Computed values

Within DFT (r2SCAN), MgAlON in Pca21 is found to have an elastic constant (C11) of 294 GPa, an elastic constant (C12) of 111 GPa, an elastic constant (C13) of 101 GPa, an elastic constant (C22) of 277 GPa, an elastic constant (C23) of 96.7 GPa and an elastic constant (C33) of 267 GPa.
BaCO3 (barium carbonate) in R3m was studied in DFT (r2SCAN), where its elastic constant (C11) equals 124 GPa, its elastic constant (C12) equals 44.6 GPa, its elastic constant (C13) equals 35.9 GPa, its elastic constant (C33) equals 36.0 GPa, its elastic constant (C44) equals 20.0 GPa and its elastic constant (C14) equals -6.5 GPa.
Within DFT (r2SCAN), AgZnPS4 in Pna21 is found to have an elastic constant (C44) of 20.6 GPa, an elastic constant (C55) of 17.4 GPa and an elastic constant (C66) of 23.5 GPa.
Sc2Zr5O13 in R3 was studied in DFT (r2SCAN), where its elastic constant (C11) equals 342 GPa, its elastic constant (C12) equals 131 GPa, its elastic constant (C13) equals 160 GPa, its elastic constant (C33) equals 309 GPa, its elastic constant (C44) equals 120 GPa and its elastic constant (C14) equals 24.0 GPa.
Within r2SCAN+rVV10 and r2SCAN, Ag3VS4 in P-43m is found to have an elastic constant (C11) of 52.9 GPa, an elastic constant (C12) of 14.2 GPa and an elastic constant (C44) of 5.0 GPa.
Within PBEsol+U, LaRhSbO6 in P312 is found to have an elastic constant (C11) of 242 GPa, an elastic constant (C12) of 130 GPa, an elastic constant (C13) of 101 GPa, an elastic constant (C33) of 162 GPa, an elastic constant (C44) of 54.8 GPa and an elastic constant (C15) of 20.8 GPa.
Mg2TeSe in R3m was studied in r2SCAN+rVV10 and r2SCAN, where its elastic constant (C11) equals 68.3 GPa, its elastic constant (C12) equals 32.8 GPa, its elastic constant (C13) equals 28.9 GPa, its elastic constant (C33) equals 73.9 GPa, its elastic constant (C44) equals 12.6 GPa and its elastic constant (C14) equals -6.2 GPa.
Within r2SCAN+rVV10 and r2SCAN, Sr2MgBiP in Cmc21 is found to have an elastic constant (C11) of 89.0 GPa, an elastic constant (C12) of 29.2 GPa, an elastic constant (C13) of 19.8 GPa, an elastic constant (C22) of 70.8 GPa, an elastic constant (C23) of 21.6 GPa and an elastic constant (C33) of 60.2 GPa.
Within DFT (r2SCAN), Ca2MgAsP in Cmc21 is found to have an elastic constant (C11) of 117 GPa, an elastic constant (C12) of 31.5 GPa, an elastic constant (C13) of 31.1 GPa, an elastic constant (C22) of 89.6 GPa, an elastic constant (C23) of 31.2 GPa and an elastic constant (C33) of 72.0 GPa.
Within r2SCAN+rVV10 and r2SCAN, Cd2ZnSe2S in Cmc21 is found to have an elastic constant (C44) of 16.6 GPa, an elastic constant (C55) of 16.2 GPa and an elastic constant (C66) of 17.8 GPa.
Within DFT (r2SCAN), Bi6ZnO8(SO4)2 in C2 is found to have an elastic constant (C44) of 29.6 GPa, an elastic constant (C55) of 37.1 GPa, an elastic constant (C66) of 20.2 GPa, an elastic constant (C15) of 2.3 GPa, an elastic constant (C25) of -0.5 GPa and an elastic constant (C35) of -3.4 GPa.
SrCaMgP2 in Cmc21 was studied in r2SCAN+rVV10 and r2SCAN, where its elastic constant (C44) equals 33.9 GPa, its elastic constant (C55) equals 43.3 GPa and its elastic constant (C66) equals 47.4 GPa.
Sr2NbN3 in Cmc21 was studied in DFT (r2SCAN), where its elastic constant (C44) equals 53.7 GPa, its elastic constant (C55) equals 46.7 GPa and its elastic constant (C66) equals 18.2 GPa.
CuGa3P2Se2 in P-4m2 was studied in DFT (r2SCAN), where its elastic constant (C11) equals 146 GPa, its elastic constant (C12) equals 31.5 GPa, its elastic constant (C13) equals 59.1 GPa, its elastic constant (C33) equals 116 GPa, its elastic constant (C44) equals 53.3 GPa and its elastic constant (C66) equals 29.0 GPa.
Mg4MnSe5 in Cm was studied in r2SCAN+rVV10 and HSE06, where its elastic constant (C11) equals 83.3 GPa, its elastic constant (C12) equals 33.2 GPa, its elastic constant (C13) equals 39.0 GPa, its elastic constant (C22) equals 79.1 GPa, its elastic constant (C23) equals 42.7 GPa and its elastic constant (C33) equals 73.5 GPa.
Zn2MoO4(SeO3) in P21 was studied in DFT (r2SCAN), where its elastic constant (C44) equals 27.1 GPa, its elastic constant (C55) equals 18.8 GPa, its elastic constant (C66) equals 27.3 GPa, its elastic constant (C15) equals 1.1 GPa, its elastic constant (C25) equals 3.2 GPa and its elastic constant (C35) equals 9.2 GPa.